Relaxed structures from a DFT study of N on O's site next to Sn on Ga's site in Ga2O3 (C2/m)

They can include metastable forms and reference structures, such as a clean host or a free molecule. Learned potentials proposed many of the starting structures, and made any amorphous part.

A periodic cell (Ga67NO101Sn, charge +2), relaxed in HSE06:
170
Lattice="-3.3664 -4.563 -11.2802 -1.3865 -12.168 5.6401 -10.8923 6.084 -5.6401" pbc="T T T"
Ga -13.57 1.516 -15.267
O -13.079 -4.58 -13.477
O -13.1 -1.523 -13.492
O -13.101 1.522 -13.496
Ga -10.206 -3.05 -12.947
Ga -10.196 -0.019 -12.949
O -9.216 -4.57 -12.654
O -9.206 -1.535 -12.66
Ga -13.431 -6.09 -12.31
Ga -13.404 -3.052 -12.33
Ga -13.418 -0.001 -12.334
O -5.411 -4.573 -11.651
O -11.543 0.008 -11.652
O -11.538 -6.104 -11.604
O -11.54 -3.047 -11.64
O -13.596 -7.614 -10.889
O -7.46 -6.092 -10.93
O -13.575 -4.589 -10.897
O -7.461 -3.053 -10.926
O -13.583 -1.522 -10.923
Ga -11.712 -10.645 -10.221
Ga -11.721 -7.605 -10.21
Ga -5.568 -6.09 -10.24
Ga -11.707 -4.566 -10.209
Ga -5.577 -3.053 -10.233
Ga -11.707 -1.524 -10.235
Ga -11.727 1.515 -10.239
O -9.791 1.516 -9.956
O -3.655 -6.091 -9.925
O -9.798 -4.551 -9.911
O -9.799 -1.521 -9.919
O -9.804 -7.612 -9.787
Ga -8.815 -9.154 -9.679
Ga -8.818 -6.068 -9.679
Ga -8.804 -3.033 -9.633
Ga -8.809 -0.014 -9.631
O -12.057 -12.164 -9.082
O -5.917 -7.611 -9.069
O -5.923 -4.579 -9.08
O -12.047 -3.042 -9.067
O -5.923 -1.53 -9.079
O -12.042 0.009 -9.079
O -11.929 3.085 -9.095
O -12 -9.11 -9.018
O -12 -6.106 -9.008
O -8.341 -12.208 -7.863
O -8.382 -9.187 -7.875
O -8.387 -6.028 -7.873
O -8.348 -3.006 -7.854
O -8.356 0.026 -7.858
Ga -5.45 -13.689 -7.293
Ga -5.427 -10.66 -7.302
Ga -5.344 -7.616 -7.331
Ga -5.459 -4.571 -7.307
Ga -11.594 -3.025 -7.292
Ga -5.484 -1.522 -7.301
Ga -11.596 0.007 -7.299
Ga -11.58 3.054 -7.287
Ga -11.646 -9.171 -7.231
Ga -11.65 -6.042 -7.224
O -4.447 -12.179 -7.004
O -10.593 -10.661 -7.002
O -4.422 -9.152 -7.006
O -4.437 -6.07 -7.012
O -10.601 -4.551 -6.988
O -4.494 -3.043 -7.013
O -10.603 -1.509 -7.009
O -10.604 1.528 -7.02
O -10.584 4.571 -7.038
Ga -8.679 -13.726 -6.697
Ga -8.667 -10.741 -6.693
Sn -8.632 -7.608 -6.66
Ga -8.681 -4.474 -6.686
Ga -2.602 -3.058 -6.711
Ga -8.696 -1.484 -6.689
Ga -8.703 1.534 -6.694
N -10.743 -7.605 -6.419
O -6.797 -13.698 -6.004
O -6.78 -10.656 -6.012
O -13.018 -9.136 -5.99
O -6.705 -7.612 -6.016
O -13.022 -6.071 -5.982
O -6.798 -4.566 -6.005
O -6.818 -1.513 -5.997
O -6.827 1.548 -6.022
O -8.843 -12.177 -5.282
O -8.766 -9.182 -5.252
O -2.717 -4.557 -5.271
O -8.857 -3.037 -5.267
O -2.8 -1.518 -5.273
O -8.863 0.01 -5.279
O -8.857 3.054 -5.304
O -8.771 -6.035 -5.243
O -10.998 -7.604 -4.94
Ga -6.949 -12.189 -4.591
Ga -13.274 -7.602 -4.645
Ga -6.977 -3.028 -4.583
Ga -6.994 0.009 -4.585
Ga -6.968 3.045 -4.602
Ga -6.874 -9.168 -4.548
Ga -6.884 -6.045 -4.538
O -5.053 -15.219 -4.271
O -5.043 -12.172 -4.266
O -4.997 -9.133 -4.27
O -5.009 -6.088 -4.264
O -11.182 -4.55 -4.299
O -5.076 -3.056 -4.257
O -11.19 -1.511 -4.263
O -5.09 0.015 -4.271
O -11.182 1.524 -4.265
Ga -4.07 -13.699 -3.972
Ga -4.032 -10.666 -3.975
Ga -10.14 -9.2 -4.024
Ga -4.013 -7.608 -3.976
Ga -10.142 -6.001 -4.011
Ga -4.049 -4.552 -3.978
Ga -10.204 -3.018 -3.966
Ga -4.14 -1.514 -3.971
Ga -10.197 0.005 -3.967
Ga -10.186 3.041 -3.987
O -7.263 -7.608 -3.454
O -7.29 -10.66 -3.43
O -7.299 -4.553 -3.41
O -7.31 -1.519 -3.422
O -7.322 1.533 -3.438
O -9.795 -9.078 -2.265
O -9.787 -6.111 -2.25
O -3.624 -13.689 -2.193
O -3.6 -10.649 -2.198
O -3.581 -7.605 -2.201
O -3.579 -4.553 -2.21
O -9.731 -3.054 -2.194
O -3.596 -1.526 -2.222
O -3.583 1.498 -2.221
Ga -6.829 -7.599 -1.661
Ga -6.85 -10.641 -1.649
Ga -6.833 -4.555 -1.636
Ga -6.849 -1.522 -1.648
O -5.884 -12.169 -1.367
O -5.85 -9.124 -1.38
O -5.841 -6.077 -1.378
O -11.984 -4.562 -1.37
O -5.855 -3.036 -1.32
Ga -3.994 -12.154 -1.061
Ga -3.923 -6.083 -1.057
Ga -3.926 -3.041 -1.058
Ga -3.934 -0.009 -1.059
Ga -3.937 -9.122 -1.044
Ga -10.076 -7.597 -1.031
Ga -10.083 -4.558 -1.031
O -2.048 -9.131 -0.358
O -8.194 -7.597 -0.387
O -2.043 -6.078 -0.361
O -2.04 -3.037 -0.367
O -8.186 -4.572 -0.343
O -4.12 -10.644 0.376
O -4.094 -7.605 0.36
O -10.232 -6.07 0.359
O -4.091 -4.561 0.352
Ga -2.232 -10.634 1.048
Ga -2.199 -4.57 1.043
Ga -2.212 -7.603 1.051
O -6.45 -9.127 1.359
O -6.434 -6.104 1.358
Ga -5.442 -7.624 1.643
Ga -5.471 -10.646 1.657
O -2.426 -12.206 2.188
O -2.537 -9.13 2.21
O -2.547 -6.081 2.21
Ga -2.077 -12.166 3.994

A periodic cell (Ga67NO101Sn, charge +1, net moment 1 μB), relaxed in HSE06:
170
Lattice="-3.3664 -4.563 -11.2802 -1.3865 -12.168 5.6401 -10.8923 6.084 -5.6401" pbc="T T T"
Ga -13.56 1.518 -15.259
O -13.09 -4.57 -13.488
O -13.109 -1.522 -13.487
O -13.095 1.525 -13.486
Ga -10.2 -3.056 -12.942
Ga -10.201 -0.029 -12.944
O -9.207 -1.541 -12.652
O -9.212 -4.574 -12.648
Ga -13.44 -6.085 -12.329
Ga -13.425 -3.048 -12.332
Ga -13.425 0.003 -12.327
O -11.543 -6.096 -11.637
O -5.41 -4.57 -11.642
O -11.545 -3.045 -11.647
O -11.545 -0.005 -11.647
O -13.609 -7.608 -10.917
O -7.461 -6.089 -10.923
O -13.598 -4.564 -10.925
O -7.46 -3.049 -10.918
O -13.596 -1.52 -10.922
Ga -11.719 -10.662 -10.244
Ga -11.732 -7.604 -10.234
Ga -5.566 -6.085 -10.235
Ga -11.716 -4.549 -10.246
Ga -5.569 -3.05 -10.231
Ga -11.711 -1.514 -10.235
Ga -11.718 1.522 -10.232
O -3.654 -6.088 -9.913
O -9.803 -4.548 -9.912
O -9.797 -1.513 -9.914
O -9.796 1.521 -9.922
O -9.811 -7.606 -9.793
Ga -8.814 -9.15 -9.662
Ga -8.815 -6.062 -9.663
Ga -8.808 -3.029 -9.628
Ga -8.809 0.003 -9.62
O -12.055 -12.178 -9.077
O -12.077 -9.146 -9.095
O -5.916 -7.606 -9.07
O -12.078 -6.064 -9.094
O -5.909 -4.569 -9.075
O -12.053 -3.031 -9.078
O -5.91 -1.528 -9.075
O -12.051 0.007 -9.076
O -12.023 3.053 -9.076
O -8.343 -12.202 -7.853
O -8.318 -9.203 -7.878
O -8.32 -6.007 -7.879
O -8.345 -3.007 -7.852
O -8.345 0.019 -7.849
Ga -5.45 -13.69 -7.299
Ga -5.45 -10.653 -7.301
Ga -11.668 -9.195 -7.317
Ga -5.372 -7.607 -7.323
Ga -11.67 -6.015 -7.316
Ga -5.456 -4.563 -7.3
Ga -11.596 -3.013 -7.302
Ga -5.46 -1.522 -7.299
Ga -11.594 0.014 -7.3
Ga -11.591 3.048 -7.294
O -4.462 -12.17 -7.01
O -10.602 -10.671 -7.02
O -4.445 -9.143 -7.009
N -10.691 -7.604 -7.017
O -4.446 -6.069 -7.008
O -10.607 -4.538 -7.019
O -4.473 -3.042 -7.005
O -10.6 -1.502 -7.012
O -10.6 1.53 -7.012
O -10.595 4.567 -7.033
Ga -8.68 -13.72 -6.688
Ga -8.687 -10.726 -6.683
Sn -8.665 -7.605 -6.674
Ga -8.693 -4.484 -6.683
Ga -2.567 -3.044 -6.684
Ga -8.689 -1.489 -6.687
Ga -8.689 1.531 -6.683
O -6.794 -13.695 -6.001
O -6.795 -10.649 -5.999
O -12.967 -9.148 -5.994
O -6.73 -7.605 -6.008
O -12.969 -6.059 -5.993
O -6.8 -4.563 -5.998
O -6.801 -1.517 -6
O -6.801 1.526 -6.001
O -8.846 -12.175 -5.276
O -2.712 -4.565 -5.275
O -8.852 -3.035 -5.275
O -2.719 -1.52 -5.272
O -8.851 0.005 -5.277
O -8.849 3.044 -5.282
O -8.828 -9.154 -5.247
O -8.83 -6.055 -5.246
Ga -6.948 -12.185 -4.589
Ga -13.116 -7.602 -4.6
Ga -6.955 -3.028 -4.592
Ga -6.963 0.003 -4.589
Ga -6.961 3.036 -4.593
Ga -6.912 -9.163 -4.548
Ga -6.916 -6.05 -4.547
O -11.147 -7.601 -4.404
O -5.044 -15.215 -4.267
O -5.038 -12.171 -4.266
O -5.019 -9.134 -4.266
O -5.025 -6.084 -4.265
O -11.186 -4.554 -4.281
O -5.047 -3.044 -4.26
O -11.185 -1.517 -4.271
O -5.052 -0.001 -4.267
O -11.183 1.523 -4.266
Ga -4.057 -13.696 -3.973
Ga -4.035 -10.66 -3.977
Ga -10.213 -9.133 -3.965
Ga -4.034 -7.608 -3.979
Ga -10.216 -6.068 -3.964
Ga -4.045 -4.557 -3.978
Ga -10.201 -3.034 -3.976
Ga -4.064 -1.519 -3.979
Ga -10.195 0.001 -3.979
Ga -10.189 3.041 -3.983
O -7.289 -10.664 -3.423
O -7.274 -7.606 -3.448
O -7.289 -4.546 -3.421
O -7.298 -1.521 -3.432
O -7.303 1.518 -3.433
O -3.599 -13.69 -2.197
O -3.592 -10.651 -2.2
O -9.74 -9.112 -2.208
O -3.592 -7.606 -2.203
O -9.739 -6.085 -2.207
O -3.592 -4.561 -2.204
O -9.736 -3.045 -2.204
O -3.593 -1.527 -2.208
O -3.587 1.504 -2.21
Ga -6.835 -7.604 -1.659
Ga -6.84 -1.525 -1.66
Ga -6.838 -10.649 -1.644
Ga -6.835 -4.557 -1.646
O -5.857 -12.172 -1.364
O -5.85 -9.125 -1.378
O -5.848 -6.081 -1.376
O -11.989 -4.563 -1.372
O -5.852 -3.04 -1.324
Ga -3.93 -6.087 -1.052
Ga -3.927 -3.044 -1.053
Ga -3.93 -0.009 -1.053
Ga -3.954 -12.167 -1.041
Ga -3.935 -9.126 -1.045
Ga -10.077 -7.601 -1.036
Ga -10.079 -4.56 -1.042
O -2.046 -9.118 -0.364
O -8.184 -7.603 -0.369
O -2.045 -6.077 -0.363
O -8.181 -4.56 -0.357
O -2.042 -3.041 -0.36
O -4.108 -10.639 0.367
O -4.098 -7.601 0.361
O -10.242 -6.09 0.355
O -4.096 -4.56 0.357
Ga -2.218 -10.639 1.049
Ga -2.207 -7.603 1.047
Ga -2.201 -4.566 1.044
O -6.437 -9.132 1.368
O -6.438 -6.099 1.366
Ga -5.449 -10.65 1.66
Ga -5.442 -7.619 1.652
O -2.518 -12.172 2.203
O -2.544 -9.123 2.206
O -2.543 -6.083 2.205
Ga -2.086 -12.165 3.985

A periodic cell (Ga67NO101Sn), relaxed in HSE06:
170
Lattice="-3.3664 -4.563 -11.2802 -1.3865 -12.168 5.6401 -10.8923 6.084 -5.6401" pbc="T T T"
Ga -13.562 -1.52 -15.254
Ga -13.567 1.514 -15.256
O -13.098 -4.561 -13.489
O -13.106 -1.522 -13.48
O -13.121 1.506 -13.479
Ga -10.203 -3.042 -12.939
Ga -10.201 -0.004 -12.94
O -9.219 -4.564 -12.651
O -9.216 -1.521 -12.645
Ga -13.44 -6.08 -12.327
Ga -13.438 -3.047 -12.328
Ga -13.453 -0.012 -12.319
O -11.552 -6.08 -11.643
O -5.42 -4.568 -11.621
O -11.549 -3.042 -11.644
O -11.547 -0.01 -11.641
O -13.602 -7.601 -10.911
O -7.469 -6.09 -10.917
O -13.603 -4.561 -10.927
O -7.462 -3.041 -10.913
O -13.604 -1.522 -10.914
Ga -11.714 -10.646 -10.233
Ga -11.712 -7.599 -10.228
Ga -5.584 -6.087 -10.224
Ga -11.709 -4.57 -10.228
Ga -5.581 -3.043 -10.225
Ga -11.709 -1.54 -10.234
Ga -11.7 1.467 -10.243
O -9.797 -7.608 -9.909
O -3.663 -6.089 -9.914
O -9.792 -4.562 -9.916
O -9.794 -1.526 -9.908
O -9.782 1.516 -9.903
Ga -8.808 -9.127 -9.624
Ga -8.815 -6.085 -9.62
Ga -8.805 -3.046 -9.618
Ga -8.799 -0.013 -9.619
O -12.062 -12.162 -9.069
O -12.053 -9.126 -9.077
O -5.913 -7.611 -9.075
O -12.03 -6.084 -9.077
O -5.925 -4.569 -9.072
O -12.046 -3.047 -9.077
O -5.9 -1.516 -9.074
O -12.042 -0.018 -9.07
O -12.02 2.999 -9.052
O -8.34 -6.087 -7.851
O -8.344 -12.173 -7.849
O -8.35 -9.131 -7.849
O -8.331 -3.039 -7.848
O -8.339 -0.001 -7.845
Ga -5.448 -10.652 -7.308
Ga -11.56 -9.131 -7.32
Ga -5.454 -7.615 -7.3
Ga -11.614 -6.071 -7.277
Ga -5.476 -4.577 -7.3
Ga -11.581 -3.041 -7.303
Ga -5.442 -1.511 -7.296
Ga -11.585 -0.007 -7.294
Ga -11.575 3.031 -7.259
O -4.461 -12.171 -7.019
O -10.593 -10.656 -7.009
O -4.46 -9.132 -7.019
O -10.596 -7.607 -7.002
O -4.474 -6.09 -7.01
O -10.579 -4.553 -7.03
O -4.495 -3.058 -7.012
O -10.589 -1.521 -7.016
O -10.59 1.512 -7.005
O -10.596 4.564 -7.016
Ga -8.685 -13.691 -6.687
Ga -8.676 -10.655 -6.692
Ga -8.686 -7.605 -6.696
Ga -8.688 -4.563 -6.697
Ga -2.598 -3.066 -6.703
Ga -8.677 -1.523 -6.689
Ga -8.674 1.511 -6.674
O -6.793 -13.695 -6.012
O -6.79 -10.654 -6.01
O -12.928 -9.182 -6.025
O -6.8 -7.609 -6.01
N -12.979 -6.032 -5.999
O -6.809 -4.569 -6
O -6.791 -1.513 -6.003
O -6.788 1.52 -5.998
O -8.844 -12.174 -5.277
O -8.835 -9.143 -5.281
O -8.841 -6.084 -5.286
O -2.71 -4.579 -5.269
O -8.849 -3.031 -5.277
O -2.797 -1.619 -5.254
O -8.846 0.005 -5.276
O -8.851 3.045 -5.269
Ga -6.954 -12.169 -4.599
Ga -6.955 -9.125 -4.599
Sn -13.089 -7.566 -4.637
Ga -6.96 -6.084 -4.6
Ga -6.981 -3.046 -4.591
Ga -6.963 0.006 -4.592
Ga -6.963 3.047 -4.585
O -5.054 -15.223 -4.271
O -5.042 -12.169 -4.281
O -5.052 -9.111 -4.296
O -5.052 -6.083 -4.272
O -5.082 -3.066 -4.257
O -11.178 -1.512 -4.273
O -5.057 0.011 -4.261
O -11.182 1.525 -4.272
O -11.09 -7.614 -4.207
O -11.159 -4.559 -4.238
Ga -4.067 -13.699 -3.992
Ga -4.07 -10.635 -4.012
Ga -10.132 -9.163 -3.955
Ga -4.059 -7.601 -3.98
Ga -10.135 -6.052 -3.958
Ga -4.062 -4.566 -3.979
Ga -10.191 -3.029 -3.973
Ga -4.129 -1.533 -3.959
Ga -10.192 0.006 -3.981
O -7.289 -10.647 -3.436
O -7.313 -7.602 -3.441
O -7.326 -4.57 -3.434
O -7.297 -1.517 -3.435
O -7.306 1.525 -3.43
O -3.638 -13.719 -2.213
O -3.629 -10.592 -2.245
O -9.714 -9.136 -2.179
O -3.612 -7.588 -2.207
O -9.717 -6.077 -2.179
O -3.6 -4.556 -2.206
O -9.724 -3.033 -2.199
O -3.609 -1.526 -2.202
O -3.613 1.52 -2.2
Ga -6.827 -10.644 -1.657
Ga -6.854 -7.592 -1.665
Ga -6.851 -4.558 -1.663
Ga -6.847 -1.519 -1.658
O -5.827 -12.162 -1.369
O -5.868 -9.106 -1.378
O -5.861 -6.074 -1.375
O -5.859 -3.04 -1.373
O -11.977 -4.549 -1.346
Ga -3.894 -12.124 -1.111
Ga -3.955 -9.105 -1.042
Ga -10.067 -7.603 -1.033
Ga -3.943 -6.076 -1.047
Ga -10.067 -4.55 -1.035
Ga -3.945 -3.042 -1.041
Ga -3.939 0 -1.046
O -2.043 -9.076 -0.383
O -8.186 -7.597 -0.354
O -2.042 -6.071 -0.368
O -8.184 -4.556 -0.355
O -2.046 -3.041 -0.36
O -4.143 -10.57 0.359
O -4.104 -7.58 0.361
O -10.242 -6.084 0.373
O -4.099 -4.558 0.36
Ga -2.197 -10.633 0.978
Ga -2.203 -7.601 1.035
Ga -2.206 -4.565 1.045
O -6.449 -9.112 1.387
O -6.436 -6.081 1.375
Ga -5.45 -10.633 1.661
Ga -5.445 -7.601 1.657
O -2.523 -9.128 2.183
O -2.543 -6.084 2.199
O -2.592 -12.118 2.294
Ga -2.074 -12.151 4.045
Ga -2.086 -9.127 3.961

A periodic cell (Ga67NO101Sn, charge +2), relaxed in DD-r2SCAN (26.5% exact exchange):
170
Lattice="-3.3153 -4.5262 -11.2031 -1.3831 -12.0698 5.6015 -10.7797 6.0349 -5.6015" pbc="T T T"
Ga -13.407 1.503 -15.16
O -12.922 -4.543 -13.385
O -12.943 -1.511 -13.398
O -12.942 1.511 -13.402
Ga -10.089 -3.026 -12.859
Ga -10.08 -0.02 -12.86
O -9.102 -4.534 -12.571
O -9.092 -1.523 -12.576
Ga -13.279 -6.041 -12.226
Ga -13.252 -3.028 -12.244
Ga -13.265 0 -12.247
O -5.335 -4.536 -11.566
O -11.405 -3.023 -11.557
O -11.408 0.007 -11.568
O -11.403 -6.056 -11.523
O -7.371 -6.043 -10.859
O -7.372 -3.029 -10.855
O -13.436 -1.51 -10.852
O -13.449 -7.553 -10.819
O -13.428 -4.552 -10.827
Ga -11.583 -10.561 -10.153
Ga -5.497 -6.041 -10.169
Ga -5.506 -3.028 -10.163
Ga -11.578 -1.511 -10.165
Ga -11.596 1.502 -10.168
Ga -11.591 -7.544 -10.144
Ga -11.578 -4.528 -10.142
O -3.603 -6.042 -9.851
O -9.681 1.504 -9.886
O -9.688 -4.513 -9.841
O -9.688 -1.509 -9.848
O -9.694 -7.551 -9.717
Ga -8.709 -9.082 -9.612
Ga -8.711 -6.018 -9.613
Ga -8.696 -3.008 -9.566
Ga -8.702 -0.013 -9.564
O -11.934 -12.066 -9.018
O -11.878 -9.037 -8.96
O -5.853 -7.549 -9.003
O -11.877 -6.057 -8.951
O -5.858 -4.541 -9.016
O -11.924 -3.017 -9.005
O -5.858 -1.518 -9.017
O -11.918 0.008 -9.015
O -11.803 3.061 -9.031
O -8.239 -12.11 -7.809
O -8.281 -9.115 -7.823
O -8.285 -5.977 -7.821
O -8.245 -2.981 -7.8
O -8.253 0.027 -7.804
Ga -5.366 -10.574 -7.252
Ga -5.281 -7.554 -7.278
Ga -5.397 -4.533 -7.257
Ga -5.423 -1.51 -7.252
Ga -5.388 -13.578 -7.243
Ga -11.531 -9.1 -7.186
Ga -11.535 -5.991 -7.18
Ga -11.475 -3 -7.242
Ga -11.477 0.007 -7.248
Ga -11.461 3.029 -7.236
O -4.388 -12.081 -6.958
O -10.477 -10.575 -6.957
O -4.363 -9.079 -6.959
O -4.377 -6.019 -6.966
O -4.435 -3.017 -6.967
O -10.487 -1.497 -6.963
O -10.488 1.515 -6.973
O -10.47 4.534 -6.989
O -10.486 -4.515 -6.944
Ga -2.562 -3.032 -6.661
Ga -8.581 -13.616 -6.65
Ga -8.57 -10.654 -6.646
Sn -8.537 -7.546 -6.618
Ga -8.585 -4.438 -6.64
Ga -8.599 -1.472 -6.642
Ga -8.606 1.522 -6.648
N -10.633 -7.544 -6.384
O -6.717 -13.587 -5.958
O -6.701 -10.57 -5.967
O -6.626 -7.549 -5.97
O -6.719 -4.528 -5.96
O -6.739 -1.501 -5.952
O -6.748 1.536 -5.977
O -12.88 -9.063 -5.945
O -12.884 -6.02 -5.938
O -8.765 3.029 -5.269
O -8.75 -12.079 -5.249
O -8.675 -9.107 -5.219
O -8.681 -5.987 -5.211
O -2.681 -4.521 -5.237
O -8.765 -3.012 -5.235
O -2.76 -1.506 -5.239
O -8.771 0.01 -5.246
O -10.888 -7.542 -4.901
Ga -6.875 -12.09 -4.559
Ga -13.128 -7.541 -4.615
Ga -6.902 -3.003 -4.553
Ga -6.919 0.009 -4.555
Ga -6.894 3.02 -4.57
Ga -6.802 -9.094 -4.518
Ga -6.812 -5.997 -4.509
O -11.069 -4.513 -4.268
O -4.997 -15.096 -4.237
O -4.987 -12.073 -4.233
O -4.942 -9.059 -4.237
O -4.954 -6.039 -4.231
O -5.02 -3.032 -4.225
O -11.078 -1.498 -4.23
O -5.034 0.014 -4.239
O -11.069 1.513 -4.231
Ga -10.034 -9.123 -3.996
Ga -10.037 -5.955 -3.984
Ga -10.075 3.016 -3.957
Ga -4.017 -13.588 -3.944
Ga -3.979 -10.58 -3.947
Ga -3.96 -7.547 -3.947
Ga -3.997 -4.516 -3.949
Ga -10.094 -2.993 -3.939
Ga -4.084 -1.502 -3.944
Ga -10.086 0.006 -3.939
O -7.222 -10.574 -3.405
O -7.195 -7.547 -3.429
O -7.23 -4.516 -3.387
O -7.241 -1.507 -3.399
O -7.252 1.52 -3.414
O -3.574 -13.579 -2.178
O -3.55 -10.564 -2.182
O -9.691 -9.004 -2.249
O -3.532 -7.543 -2.185
O -9.683 -6.062 -2.235
O -3.529 -4.516 -2.194
O -9.625 -3.03 -2.18
O -3.545 -1.514 -2.207
O -3.533 1.485 -2.206
Ga -6.784 -10.555 -1.637
Ga -6.764 -7.538 -1.65
Ga -6.768 -4.518 -1.627
Ga -6.784 -1.509 -1.639
O -5.822 -12.071 -1.36
O -5.787 -9.05 -1.373
O -5.778 -6.028 -1.371
O -11.865 -4.524 -1.363
O -5.792 -3.012 -1.315
Ga -3.95 -12.057 -1.051
Ga -3.89 -0.009 -1.051
Ga -3.893 -9.049 -1.036
Ga -9.976 -7.536 -1.022
Ga -3.879 -6.034 -1.048
Ga -9.982 -4.522 -1.024
Ga -3.883 -3.016 -1.049
O -2.023 -9.057 -0.352
O -8.112 -7.535 -0.381
O -2.018 -6.029 -0.353
O -2.015 -3.013 -0.358
O -8.103 -4.535 -0.339
O -4.053 -4.524 0.346
O -4.082 -10.558 0.371
O -4.057 -7.543 0.354
O -10.136 -6.021 0.354
Ga -2.211 -10.547 1.042
Ga -2.192 -7.54 1.044
Ga -2.18 -4.532 1.038
O -6.391 -9.053 1.353
O -6.377 -6.056 1.351
Ga -5.415 -10.56 1.647
Ga -5.386 -7.563 1.633
O -2.409 -12.107 2.174
O -2.523 -9.055 2.196
O -2.534 -6.031 2.197
Ga -2.067 -12.067 3.967

A periodic cell (Ga67NO101Sn, charge +1, net moment 1 μB), relaxed in DD-r2SCAN (26.5% exact exchange):
170
Lattice="-3.3153 -4.5262 -11.2031 -1.3831 -12.0698 5.6015 -10.7797 6.0349 -5.6015" pbc="T T T"
Ga -13.401 1.506 -15.154
O -12.935 -4.533 -13.396
O -12.954 -1.509 -13.394
O -12.939 1.514 -13.393
Ga -10.087 -3.032 -12.855
Ga -10.088 -0.03 -12.856
O -9.101 -4.537 -12.565
O -9.096 -1.528 -12.568
Ga -13.291 -6.036 -12.244
Ga -13.276 -3.023 -12.247
Ga -13.275 0.004 -12.242
O -11.412 -6.046 -11.555
O -5.336 -4.533 -11.558
O -11.413 -3.019 -11.564
O -11.413 -0.004 -11.563
O -7.375 -6.04 -10.852
O -13.454 -4.526 -10.855
O -13.452 -1.508 -10.851
O -13.465 -7.547 -10.847
O -7.374 -3.025 -10.847
Ga -11.594 -10.577 -10.176
Ga -11.605 -7.543 -10.167
Ga -5.499 -6.036 -10.164
Ga -11.59 -4.512 -10.178
Ga -5.501 -3.025 -10.161
Ga -11.585 -1.502 -10.166
Ga -11.592 1.509 -10.161
O -9.689 1.509 -9.851
O -3.606 -6.038 -9.841
O -9.697 -4.511 -9.842
O -9.691 -1.501 -9.843
O -9.705 -7.545 -9.725
Ga -8.712 -9.077 -9.597
Ga -8.712 -6.012 -9.598
Ga -8.704 -3.004 -9.561
Ga -8.705 0.002 -9.553
O -11.934 -12.079 -9.015
O -11.959 -9.073 -9.037
O -5.854 -7.545 -9.005
O -11.96 -6.014 -9.036
O -5.847 -4.531 -9.012
O -11.934 -3.007 -9.016
O -5.848 -1.516 -9.013
O -11.931 0.007 -9.013
O -11.905 3.028 -9.012
O -8.244 -12.103 -7.799
O -8.22 -9.13 -7.827
O -8.222 -5.956 -7.827
O -8.246 -2.983 -7.798
O -8.245 0.019 -7.795
Ga -5.392 -10.567 -7.251
Ga -11.558 -9.124 -7.271
Ga -5.311 -7.545 -7.272
Ga -11.56 -5.963 -7.27
Ga -11.481 -2.988 -7.253
Ga -11.478 0.014 -7.25
Ga -5.391 -13.579 -7.25
Ga -5.398 -4.525 -7.25
Ga -5.402 -1.509 -7.25
Ga -11.475 3.023 -7.244
O -4.406 -12.072 -6.965
O -10.49 -10.584 -6.976
O -4.389 -9.07 -6.964
N -10.583 -7.543 -6.981
O -4.39 -6.018 -6.963
O -10.495 -4.502 -6.975
O -4.418 -3.017 -6.96
O -10.487 -1.49 -6.967
O -10.487 1.518 -6.966
O -10.482 4.53 -6.986
Ga -8.586 -13.609 -6.641
Ga -8.594 -10.639 -6.637
Sn -8.57 -7.544 -6.633
Ga -8.601 -4.448 -6.637
Ga -2.531 -3.019 -6.635
Ga -8.595 -1.477 -6.641
Ga -8.595 1.518 -6.637
O -6.718 -13.584 -5.956
O -6.72 -10.563 -5.954
O -6.652 -7.544 -5.963
O -6.725 -4.526 -5.953
O -6.725 -1.505 -5.956
O -6.725 1.513 -5.956
O -12.832 -9.073 -5.947
O -12.835 -6.01 -5.946
O -8.757 -12.077 -5.244
O -8.74 -9.08 -5.216
O -8.742 -6.006 -5.216
O -2.681 -4.528 -5.242
O -8.763 -3.01 -5.243
O -2.687 -1.508 -5.238
O -8.762 0.005 -5.245
O -8.76 3.019 -5.249
Ga -6.877 -12.087 -4.558
Ga -12.984 -7.54 -4.567
Ga -6.885 -3.003 -4.562
Ga -6.892 0.003 -4.559
Ga -6.89 3.011 -4.562
Ga -6.841 -9.09 -4.518
Ga -6.846 -6.001 -4.518
O -11.038 -7.54 -4.363
O -4.991 -15.092 -4.234
O -4.986 -12.073 -4.234
O -4.967 -9.06 -4.234
O -4.973 -6.036 -4.232
O -11.076 -4.517 -4.249
O -4.995 -3.02 -4.229
O -11.075 -1.503 -4.239
O -5 -0.001 -4.235
O -11.073 1.512 -4.233
Ga -3.984 -7.547 -3.951
Ga -4.015 -1.507 -3.951
Ga -10.088 0.002 -3.951
Ga -10.081 3.017 -3.956
Ga -4.006 -13.585 -3.945
Ga -3.985 -10.574 -3.949
Ga -10.106 -9.059 -3.937
Ga -10.109 -6.018 -3.936
Ga -3.996 -4.521 -3.95
Ga -10.093 -3.009 -3.949
O -7.224 -10.578 -3.4
O -7.209 -7.545 -3.425
O -7.223 -4.509 -3.399
O -7.232 -1.509 -3.409
O -7.237 1.506 -3.409
O -3.552 -13.579 -2.182
O -3.546 -10.566 -2.185
O -9.635 -9.04 -2.193
O -3.546 -7.545 -2.188
O -9.634 -6.036 -2.192
O -3.547 -4.524 -2.189
O -9.632 -3.02 -2.19
O -3.547 -1.515 -2.193
O -3.542 1.492 -2.195
Ga -6.779 -1.513 -1.65
Ga -6.776 -10.563 -1.634
Ga -6.774 -7.542 -1.649
Ga -6.773 -4.52 -1.636
O -5.798 -12.074 -1.358
O -5.791 -9.052 -1.372
O -5.789 -6.032 -1.369
O -11.871 -4.526 -1.366
O -5.793 -3.016 -1.32
Ga -3.915 -12.069 -1.031
Ga -3.895 -9.053 -1.038
Ga -9.979 -7.54 -1.029
Ga -3.89 -6.038 -1.045
Ga -9.981 -4.523 -1.035
Ga -3.887 -3.019 -1.046
Ga -3.89 -0.009 -1.045
O -2.025 -9.045 -0.357
O -8.104 -7.542 -0.363
O -2.023 -6.028 -0.357
O -8.101 -4.522 -0.352
O -2.021 -3.016 -0.352
O -10.149 -6.042 0.349
O -4.074 -10.552 0.361
O -4.064 -7.539 0.355
O -4.062 -4.523 0.35
Ga -2.202 -10.552 1.043
Ga -2.191 -7.541 1.039
Ga -2.185 -4.529 1.038
O -6.382 -9.058 1.362
O -6.383 -6.051 1.358
Ga -5.389 -7.558 1.642
Ga -5.397 -10.565 1.65
O -2.508 -12.074 2.189
O -2.533 -9.049 2.192
O -2.532 -6.033 2.191
Ga -2.079 -12.067 3.958
